compound & symmetry & system & functional & remark & result \\
\hline
rutile stannic oxide & P42/mnm & Cr incorporated on the Sn sublattice, lowest-energy structure taken separately for each charge & DFT-HSE06 & the supercell may bias an open shell's anisotropy; not checked against measurements & formation energy relative to the unstrained crystal at -1.5% hydrostatic volume strain, defect charge 0 -167 meV; formation energy relative to the unstrained crystal at +1.5% hydrostatic volume strain, defect charge 0 158 meV; E_form(ε_biax = -2%) − E_form(ε_biax = 0), (001) plane, q = 0 -266 meV; E_form(ε_biax = +2%) − E_form(ε_biax = 0), (001) plane, q = 0 216 meV; change in defect formation energy at -1% strain under uniaxial stress along [100], charge state 0 -25 meV; change in defect formation energy at +1% strain under uniaxial stress along [100], charge state 0 26 meV \\
Mo(110)-(2×1)-O (θ = 1/2, 3-fold hollow sites) & - & C atom (in C4H10O3P; bonded to 2 H and 2 C; one of 2 alike) of reacted BuPO3H2 (split into C4H10O3P (on Mo) and H (on O)), areal coverage of 0.55 per square nanometer & PBEsol ΔSCF on r2SCAN+rVV10 geometries & not checked against measurements; other products may be lower & core-level C 1s binding-energy shift (relative to C bonded to 2 H and 2 C in gaseous BuPO3H2, a mean over 2 such atoms, after adding the adsorbate-free surface's work function) -0.54 eV \\
ALD surface step N2H4* + F* → NH2NH* + HF* on Rh(111) with 9.9 nm⁻² of preadsorbed F & - & slab cell with a surface area of 1.01 nm² & harmonic transition-state theory on optB88-vdW//rev-vdW-DF2 & the same calculation in rev-vdW-DF2 missed its lab check on clean surfaces' barriers; an adsorbed state may be short-lived & common logarithm of the rate constant of the back reaction in s⁻¹ per site, at 300 °C and unit coverages 7.0 \\
amorphous In-Ga-Zn oxide (In:Ga:Zn = 2:3:1) & - & In atom (bonded to 6 O; 3.41 Å from the defect) at an O vacancy holding two H (charge 0; as two H on metals; the missing O was bonded to 2 In and 2 Ga; nearest metals Ga at 2.2 Å, In at 2.3 Å, In at 2.4 Å, Ga at 2.5 Å and In at 3.4 Å) & HSE06 on r2SCAN geometries & such values missed their lab check, which had only other elements; a learned potential made the glass & C_Q(¹¹⁵In) -200 MHz \\
neutral aqueous hydrolysis of Ge(SiH3)(OH)F–SiH3 (a cluster mimicking SiGe) at the Ge–Si bond & - & associative pathway in pure water, 3 extra explicit H2O & ωB97M-V/C-PCM//B3LYP-D4 & this method missed its lab check; the change with temperature is unreliable; ωB97M-V's barriers for Ge and SiGe are far above those from measured etch rates & base-10 logarithm of the per-bond Eyring rate (s⁻¹) in neat water at 80 °C -13.5; base-10 logarithm of the per-bond Eyring rate (s⁻¹) in neat water at 160 °C -10.1 \\
α-cristobalite SiO2(101) with 4.9 single silanols per nm² & - & reaction O-SiH(NMe2)2* + OH → O-SiH(NMe2)(NMeCH2)* + H2O (hydrogen abstraction by a radical; following O-H* + SiH(NMe2)3 → O-SiH(NMe2)2* + HNMe2; the grafted Si is bonded to one O of the surface), 1.63 nm² cell & HSE06-D3(BJ)//r2SCAN+rVV10 with a CCSD(T) cluster correction & not checked against measurements; no saddle was found; the barrier from the intact adsorbed state is unknown & overall activation energy (maximum energy increase from any state to any later state, including desorption) 0.70 eV \\
dimerized Si0.5Ge0.5(100) with OH at the Si end and H at the Ge end of each dimer, on alternating sides of the row & - & etch step (*GeH)(*Si)2Si(OH) + HF(g) → (*GeH)(*Si)2SiF + H2O(g) (HF replacing OH), initial coordination shell of Si: O at 1.66 Å, two Si at 2.35 and 2.36 Å, Ge at 2.47 Å, rupture of the 1.66 Å bond, supercell area 1.22 nm² & r2SCAN+rVV10 & its k-points omit Γ, so the gap may be too wide; one random arrangement of the alloy & E_LUMO of the reacted slab (E_vac = 0, any gas product removed) -3.42 eV \\
a-Ta2O5 with 4.7 OH/nm² & - & reaction O-H* + O-TiCl3* → (O)2TiCl2* + HCl (later ligand exchange; following O-H* + TiCl4 → O-TiCl3* + HCl; the grafted Ti is bonded to two O and one OH of the surface), in-plane supercell area 1.27 nm² & transition-state theory on r2SCAN+rVV10 & this method missed its lab check on barriers; may be largely strain; one patch of a glass that a learned potential made & lg(k/s⁻¹) at 100 °C 2.5; lg(k/s⁻¹) at 200 °C 4.6; lg(k/s⁻¹) at 300 °C 6.0; lg(k/s⁻¹) at 400 °C 7.0 \\
β-gallia & - & S incorporated on the O sublattice, charge 0, at a 3-fold site of O, Cs symmetry, atom: the defect's S, with 3 Ga as neighbours & HSE06 at r2SCAN's lattice & - & Einstein frequency along the stiffest axis (all other atoms fixed) 448 cm⁻¹ \\
interstitial O near the interface of amorphous Al2O3 on amorphous SiO2 & - & 5.6 Å into the amorphous SiO2 from interface 1, bonded to 1 O + 1 Si at charge +1, bonded to 2 Si at charge -2 & DFT-HSE06 & one site in one model; not converged with the cell's size; this method missed its lab check; includes rebonding & configuration coordinate displacement ΔQ for the 0/-2 transition 12.8 amu^½ Å \\
amorphous oxide of In and Ga in the atomic ratio 1:5 & - & Ga atom (bonded to 5 O; 3.63 Å from the defect) at interstitial H (charge +1; as a hydroxyl; nearest metals Ga at 2.4 Å, Ga at 2.6 Å, Ga at 2.7 Å, In at 2.8 Å and In at 2.9 Å) & DFT-r2SCAN & such values missed their lab check; a learned potential made the glass & gallium-71 quadrupolar coupling C_Q 8.9 MHz; ηQ 0.51 \\
the reaction Si3H8* → SiH3SiH2* + SiH3* on Co/Si-terminated CoSi(100) precovered with 3.4 CO per nm² & - & 1.17 nm² cell & r2SCAN+rVV10//rev-vdW-DF2 & the same calculation in rev-vdW-DF2 missed its lab check on clean surfaces' barriers; the barrier may be too low, as DFT didn't follow the whole path; the slab's lower magnetic state isn't used & reverse Ea relative to isolated adsorbed products 2.52 eV; transition-state energy relative to the gas-phase reactant -2.12 eV; coverage-induced shift of the transition-state energy from its clean-surface value, both relative to the gas phase 1.40 eV \\
the first transition state in the aqueous cleavage of the Ga-O bond of Ga(OH)F(H2O)-OGa(OH)2(H2O) (a cluster model of Ga2O3) by HF & - & 3 further explicit waters, etchant at 1 mol/L, a path on which the metal first binds the new group; at this point: Ga-F forms and H transfer & B3LYP-D4/C-PCM & - & r(Ga–O_leaving) 1.920 angstrom; imaginary frequency (absolute value) 135 cm⁻¹; length of the forming Ga–F bond 2.439 angstrom; ∠(incoming group···central atom–leaving group) 83 deg \\
zinc-blende gallium(III) arsenide & F-43m & As–vacancy defect pair (As_Ga–V_Ga), charge 0, spin 1/2, about C1 symmetry, nucleus: As with 3 Ga at 2.42 to 2.45 Å, 3.66 Å from the atom with the most spin & PBEsol on HSE06 geometries & probably depends on the cell's size & ∫(ρ↑ − ρ↓) dV over the atom's Voronoi cell 0.035 electrons \\
short-circuited Ru(0001)/ZrO2(111)/Ru(0001) capacitor with a polar Pca2_1 film & - & 6 cation planes thick, hcp Ru strained to fit the film, abrupt single-domain model, polarization counted from cubic fluorite, with 1/2 O removed for each outermost cation at its top interface & PBEsol on r2SCAN+rVV10 geometries & not checked against measurements & average electron barrier of the two contacts, poled up minus poled down -0.12 eV; energy difference between the two polarisation directions (upward minus downward) -0.11 J m-2 \\
RuAl(110)/SiO2(0001) coincidence interface (α-quartz, O-terminated), Cu on Ru site & - & 1 solute per 1.26 nm², 10:6 surface unit cell match, twist angle 0°, SiO2 strain 1.1% and -1% & DFT-PBEsol & the same calculation in r2SCAN missed its lab check; an idealized interface, with no sites tried inside the SiO2; the partner has distorted; the interface was relaxed in a higher electronic state; the conductor would break within itself first; the fracture surfaces are metastable; the bare oxygen-rich face may have a lower form & effect of solute on work of separation, per solute atom, Rice-Wang (positive = cohesion-enhancing, negative = embrittling), RuAl-side fracture surface carrying the solute 0.81 eV \\
Rh in place of one Si atom in the top plane of the Ni/Si-terminated NiSi(111) surface & - & axes b < a < c, Rh relaxes off the site & rev-vdW-DF2 & a host atom moved far off its site & height h of Rh above the top atoms of the bare surface -0.67 angstrom; off-site relaxation distance of rhodium 0.98 angstrom; shortest d(Rh–Si) 2.28 angstrom; shortest d(Rh–Ni) 2.53 angstrom; atoms-in-molecules (AIM) charge of rhodium -0.73 e; maximum displacement of the host atoms 1.47 angstrom \\
amorphous InGaZnO_x (In/Ga/Zn molar ratio 2/1/2) & - & O atom (bonded to 1 In, 1 Ga and 2 Zn at 1.87 to 2.26 Å), melt-quench model no. 7, without defects & DFT-r2SCAN & such values missed their lab check; a learned potential made the glass & oxygen-17 quadrupolar coupling C_Q 1.68 MHz; ηQ 0.64 \\
IGZO & P2/m & Zn–vacancy defect pair (Zn_Ga–V_O), Ga and Zn ordered in rows, charge 0, spin 1/2, on the O site with 2 Ga and 2 Zn at a mean 1.99 Å, about Cs symmetry, nucleus: Ga with 5 O at 1.86 to 2.17 Å, 3.35 Å from the atom with the most spin, mean of 2 alike & r2SCAN on HSE06 geometries & this charge is never the stable one; the isotropic part lacks core polarization; in a test radical the isotropic part was over 25% off the all-electron value & gallium-69 contact hyperfine constant 34.9 MHz; ⁶⁹Ga anisotropic hyperfine parameter b (A∥ = a + 2b) 0.86 MHz \\
HF2⁻-mediated Zr–O bond breaking with NH4⁺ participation in the ZrO2 model compound Zr(OH)3-OZr(OH)3 in water & - & 3 more waters included explicitly, 1 mol dm⁻³ etchant with its components already associated, metal first takes up the new ligand & ωB97M-V/SMD//B3LYP-D4 & this method missed its lab check; includes the metal's uptake of water; the metal may hold too few waters; forms with a further bridge, which can be much lower, were left out & ΔE_elec of the product complex vs. separated reactants -209.4 kJ/mol \\
baddeleyite (zirconium oxide) & - & Ge–N defect pair (Ge_Zr–N_O), charge +4, at a 3-fold site of O, C1 symmetry, local vibrational mode: the highest of 2, mainly a stretch of O-N & HSE06 at r2SCAN's lattice & its lab check passed, but had no case like this & ω_harm 1355 cm⁻¹ \\
amorphous InGaZnO_x (In/Ga/Zn molar ratio 3/2/1) & - & O atom (of those within 4 Å) whose 1s level changes most at an O vacancy (charge +2) & LAK with a full core hole on r2SCAN geometries & such values missed their lab check; a learned potential made the glass; some sites aren't minima in HSE06; some sites include a lasting rearrangement of the glass & onset energy E_onset of the O K absorption edge at 0.25 Mb (average of the 3 sites with a first coordination shell of 3 In, 1 eV broadening, calibrated against the measured ZnO peak) 530.67 eV; photon energy at which the O K-edge cross-section first reaches 0.25 Mb, averaged over the 4 sites bonded to 3 In and 1 Ga (1 eV broadening, calibrated to the measured ZnO peak) 531.86 eV; onset energy E_onset of the O K absorption edge at 0.25 Mb (average of the 3 sites with a first coordination shell of 4 In, 1 eV broadening, calibrated against the measured ZnO peak) 531.04 eV; photon energy at which the O K-edge cross-section first reaches 0.25 Mb, averaged over the 3 sites bonded to 1 In and 2 Ga (1 eV broadening, calibrated to the measured ZnO peak) 532.32 eV; mean O K-edge NEXAFS onset of the 5 sites having 1 In, 1 Ga and 1 Zn as bonded neighbours (threshold of 0.25 Mb, spectra broadened by 1 eV and calibrated to the experimental peak of ZnO) 531.82 eV; mean O K-edge NEXAFS onset of the 3 sites having 1 In, 1 Ga and 2 Zn as bonded neighbours (threshold of 0.25 Mb, spectra broadened by 1 eV and calibrated to the experimental peak of ZnO) 531.96 eV \\
zircon-type hafnium orthosilicate & - & B–F defect pair (B_Si–F_O), charge -1, spin 1/2, about Cs symmetry, nucleus: Si with 4 O at 1.65 to 1.70 Å, 2.55 Å from the atom with the most spin & PBEsol on HSE06 geometries & this charge is never the stable one & ∫(ρ↑ − ρ↓) dV over the atom's Voronoi cell 0.142 electrons \\
vacant O site near the interface of La-doped HfO2/SiO2 on Si(001) & - & 4.8 Å into the amorphous HfO2 from interface 2, the first interface of SiO2 with HfO2, total charge 0, reaction: the O vacancy + H2 → 2 H on its cations & RPBE & one path at one site in one model; the reactants have a lower arrangement; not checked against measurements & initial-state energy on the reaction path, measured from the bare neutral site and isolated H2 0.45 eV \\
cubic Sc2O3 & Ia-3 & N on O's site next to a vacancy of Sc, charge +4, C1 symmetry, local vibrational mode: the 3rd highest of 5 found about its light atoms, mostly of atoms other than the defect's N & HSE06 at r2SCAN's lattice & its lab check passed, but had no case like this & ω_harm 1136 cm⁻¹ \\
2H-MoS2 (P63/mmc) substitutionally doped with hafnium to 7.7×10²⁰ cm⁻³ (4.17% of the molybdenum sites) & - & neutral dopants periodically arranged in the layered bulk, cell fixed to the undoped r2SCAN+rVV10 one, spin-orbit interaction omitted & r2SCAN on r2SCAN+rVV10 geometries & not checked against measurements; its carriers just fill a band of the ordered array, and might be free in a random alloy & ΔE_VBM (doped minus undoped, host cores aligned) 0.117 eV; band-unfolding weight of the VBM state 88 %; projection of the VBM state onto Hf 2.5 %; shift of the conduction band minimum on doping, referenced to the host atomic cores 0.042 eV; unfolded spectral weight of the conduction band minimum 94 %; Hf share of the CB edge 0.3 % \\
silicon carbodiimide nitride & Aea2 & Ta at an interstitial site & DD-RSH-CAM & a lower state may be missing; spin-orbit coupling matters here, and is left out; less sure for a partly filled d or f shell; this method missed its lab check & trap level Et − Ev (+1/+2) 2.66 eV; trap depth Ec − Et (+1/+2) 4.80 eV \\
Ru(0001)-p(2×2)-O (θ = 1/4, hcp sites) & - & C atom (bonded to 3 H and N; one of 4 alike) of intact adsorbed Mo(NtBu)2(NMe2)2, areal coverage of 0.57 per square nanometer & PBEsol ΔSCF on r2SCAN+rVV10 geometries & not checked against measurements & core-level C 1s binding-energy shift (relative to C bonded to 3 H and N in gaseous Mo(NtBu)2(NMe2)2, after adding the adsorbate-free surface's work function) -0.72 eV \\
amorphous oxide of In and Ga in the atomic ratio 3:1 & - & O atom (bonded to 3 In and 1 Ga; 2.90 Å from the defect) at interstitial H (charge -1; as H on metal; nearest metals In at 1.8 Å, In at 2.0 Å, Ga at 2.9 Å, In at 3.1 Å and In at 3.3 Å) & DFT-r2SCAN & not checked against measurements; a learned potential made the glass; usually not the lowest form at this charge; without the cell's charged background, about 0.2 eV higher per unit of positive charge; with the core hole its sign may differ & initial-state oxygen 1s core-electron binding energy minus its mean value in the film without defects 0.19 eV; O 1s BE shift (initial state only, same atom, defective minus pristine) 0.10 eV \\
H2O2 adsorbed on a (111) iridium surface already carrying 1.9 ethylcyclopentadienyl ligands per square nanometer & - & slab cell with a surface area of 1.61 nm² & rev-vdW-DF2 & this method missed its lab check on clean surfaces; the clean surface's cell may differ in width; it binds differently on the clean surface & change in adsorption energy relative to the clean surface (positive = weaker binding) -0.06 eV \\
triniobium aluminide & Pm-3n & isolated [110] wire in vacuum, 0.86 nm in diameter,, 24-atom Al6Nb18 repeat unit, axial transport at 300 K & RPBE on rescaled r2SCAN geometries & not checked against measurements; functionals differ widely on its moments & ballistic conductance Gb 1.27 G₀; ballistic conductance normalised to cross-sectional area 0.169 ×10¹⁵ S/m²; Sharvin conductance per unit area relative to the bulk value 0.171; (σ/τ)/(σ/τ)_bulk at equal constant τ 0.0519; G↑/(G↑ + G↓) in the ballistic limit (↑ = majority spin) 43 % \\
substitutional Cu on the Al sublattice at the Σ7 (321)/[-111] STGB in CsCl-type RuAl & - & solute swapped for an Al atom 2.2 Å from the plane of the boundary, one per 1.00 nm² of boundary area & DFT-r2SCAN & not checked against measurements & E_seg vs. substitutional solute in bulk RuAl (E_seg < 0: segregation favored) -0.31 eV \\